Calculated properties

Crystal, Space group, System, Functional, Remark, Result
InGa3As2Sb2, "P3m1, No. 156", "neutral missing Ga atom (site 2 of 3), +1.6% biaxial strain in the (0001) plane, 32-atom supercell", DFT (PBE), -, mean outward NN displacement Δr around the defect -0.256 angstrom; largest host-atom relaxation distance 0.331 angstrom
(110)-oriented Si2CGe surface, "Pmc2_1, No. 26", film thickness 12.0 Å, DFT (PBE), -, E_vac − E_VBM 4.93 eV
Ge2STe, Pm, "neutral Ge interstitial, 32-atom cell, from the pure elements", r2SCAN+SOC, doubtful: it includes the strain energy of another functional's geometry, formation enthalpy 1.37 eV
(110)-oriented L10 NiFe surface, "P4/mmm, No. 123", film thickness 8.9 Å, DFT (PBEsol), doubtful: it includes the strain energy of another functional's geometry, surface energy σ 2.76 J/m2
Zr3CN, R3c, "O substituting for C, 1 in 6", DFT (PBE), -, average DOS within approximately ±0.4 eV of the Fermi level 0.574 states/eV per atom
Rh, -, "(111) film, about 9 Å thick, with Co for the outermost Rh", WC, -, calculated band-gap energy 0.00 eV
BaPbTi2O6, "Imm2, No. 44", -, DFT (PBE), -, average volume per atom 13.3 Å^3/atom
WPdSi, P-62m, -, PET-OMat-S (machine-learned potential), -, bulk modulus K 222 GPa
Ba3N, "P-31m, No. 162", "neutral interstitial B, 24 atoms per supercell", r2SCAN meta-GGA, -, average DOS within approximately ±0.4 eV of the Fermi level 0.825 states/eV per atom
WSSe, P-3m1, -, PBE+D3(BJ), -, average volume per atom 18.6 Å^3/atom
(11-20)-oriented cesium dichloroiodate surface, "R-3m, No. 166", film thickness 9.0 Å, HSE06@PBE, -, E_vac − E_CBM 3.23 eV
CuAu-type NaBi, -, "Ge on the Bi site, Ge doping level: 6.25%", DFT-LDA, -, average DOS within approximately ±0.4 eV of the Fermi level 0.380 states/eV per atom